DFT results

- gas-phase reaction Pt(CH₂CHCH₂)₂ + HCl → Pt(CH₂CHCH₂)Cl + CH₃CHCH₂: transition-state theory with Eckart tunneling on CCSD(T)//ωB97X-D3(BJ) (remark: the same calculation in ωB97M-V missed its lab check on rates; a lower saddle may exist; its basis overbinds saddles with such heavy atoms, so the barrier is probably too low) log10 k at 100 °C (high-pressure limit, k in cm³ molecule⁻¹ s⁻¹) -24.3, log10 k at 200 °C (high-pressure limit, k in cm³ molecule⁻¹ s⁻¹) -21.9, log10 k at 300 °C (high-pressure limit, k in cm³ molecule⁻¹ s⁻¹) -20.3, log10 k at 400 °C (high-pressure limit, k in cm³ molecule⁻¹ s⁻¹) -19.2
- the gas-phase insertion Pt(MeCp)(CH3)3 + SiH2 → Pt(SiH2CH3)(MeCp)(CH3)2: transition-state theory with Eckart tunneling on ωB97M-V//ωB97X-D3(BJ) (remark: this method missed its lab check on rates; a lower saddle may exist; may be far slower at low pressure) log10 k at 100 °C (high-pressure limit, k in cm³ molecule⁻¹ s⁻¹) -17.5, log10 k at 200 °C (high-pressure limit, k in cm³ molecule⁻¹ s⁻¹) -16.9, log10 k at 300 °C (high-pressure limit, k in cm³ molecule⁻¹ s⁻¹) -16.5, log10 k at 400 °C (high-pressure limit, k in cm³ molecule⁻¹ s⁻¹) -16.2
- homogeneous gas reaction in which Ir(CH₂CHCH₂)(CO)₂ oxidatively adds Si₂H₆ to afford Ir(CH₂CHCH₂)(SiH₃)₂(CO)₂: transition-state theory with Eckart tunneling on r2SCAN-D4//ωB97X-D3(BJ) (remark: the same calculation in ωB97M-V missed its lab check on rates; may be far slower at low pressure) log10 k at 100 °C (high-pressure limit, k in cm³ molecule⁻¹ s⁻¹) -18.8, log10 k at 200 °C (high-pressure limit, k in cm³ molecule⁻¹ s⁻¹) -18.0, log10 k at 300 °C (high-pressure limit, k in cm³ molecule⁻¹ s⁻¹) -17.4, log10 k at 400 °C (high-pressure limit, k in cm³ molecule⁻¹ s⁻¹) -17.0
- gas-phase formation of AlH(SiH₃)(CH₃) and SiH₃CH₃ from AlH(CH₃)₂ and Si₂H₆ by silylation: transition-state theory with Eckart tunneling on r2SCAN-D4//ωB97X-D3(BJ) (remark: not checked against measurements) log10 k at 100 °C (high-pressure limit, k in cm³ molecule⁻¹ s⁻¹) -31.4, log10 k at 200 °C (high-pressure limit, k in cm³ molecule⁻¹ s⁻¹) -27.9, log10 k at 300 °C (high-pressure limit, k in cm³ molecule⁻¹ s⁻¹) -25.7, log10 k at 400 °C (high-pressure limit, k in cm³ molecule⁻¹ s⁻¹) -24.0
- gas-phase ligand exchange Pt(MeCp)(CH3)3 + SiH2I2 → Pt(MeCp)(CH3)2I + SiH2ICH3: transition-state theory with Eckart tunneling on PW6B95-D3(BJ)//ωB97X-D3(BJ) (remark: not checked against measurements; part of the path wasn't followed, so the barrier may be higher) log10 k at 100 °C (high-pressure limit, k in cm³ molecule⁻¹ s⁻¹) -35.1, log10 k at 200 °C (high-pressure limit, k in cm³ molecule⁻¹ s⁻¹) -31.2, log10 k at 300 °C (high-pressure limit, k in cm³ molecule⁻¹ s⁻¹) -28.7, log10 k at 400 °C (high-pressure limit, k in cm³ molecule⁻¹ s⁻¹) -26.9
- gas-phase formation of SiH₃SiHCl₂ and HCl from SiHCl₃ and SiH₄ by silylation: transition-state theory with Eckart tunneling on ωB97M-V//ωB97X-D3(BJ) (remark: not checked against measurements) log10 k at 100 °C (high-pressure limit, k in cm³ molecule⁻¹ s⁻¹) -48.7, log10 k at 200 °C (high-pressure limit, k in cm³ molecule⁻¹ s⁻¹) -41.0, log10 k at 300 °C (high-pressure limit, k in cm³ molecule⁻¹ s⁻¹) -36.0, log10 k at 400 °C (high-pressure limit, k in cm³ molecule⁻¹ s⁻¹) -32.4
- gas-phase reaction NbF₅ + HI → NbF₄I + HF: transition-state theory with Eckart tunneling on r2SCAN-D4//ωB97X-D3(BJ) (remark: the same calculation in ωB97M-V missed its lab check on rates) log10 k at 100 °C (high-pressure limit, k in cm³ molecule⁻¹ s⁻¹) -18.0, log10 k at 200 °C (high-pressure limit, k in cm³ molecule⁻¹ s⁻¹) -16.9, log10 k at 300 °C (high-pressure limit, k in cm³ molecule⁻¹ s⁻¹) -16.1, log10 k at 400 °C (high-pressure limit, k in cm³ molecule⁻¹ s⁻¹) -15.6
- the gas-phase protolysis Ni(CH2CHCH2)Cp + HCl → NiCpCl + CH3CHCH2: transition-state theory with Eckart tunneling on r2SCAN-D4//ωB97X-D3(BJ) (remark: the same calculation in ωB97M-V missed its lab check on rates; needs a change of spin, so may be far slower) log10 of the high-pressure-limit rate constant (cm³ molecule⁻¹ s⁻¹) for the triplet pathway at 100 °C -25.7, log10 of the high-pressure-limit rate constant (cm³ molecule⁻¹ s⁻¹) for the triplet pathway at 200 °C -22.7, log10 of the high-pressure-limit rate constant (cm³ molecule⁻¹ s⁻¹) for the triplet pathway at 300 °C -20.7, log10 of the high-pressure-limit rate constant (cm³ molecule⁻¹ s⁻¹) for the triplet pathway at 400 °C -19.3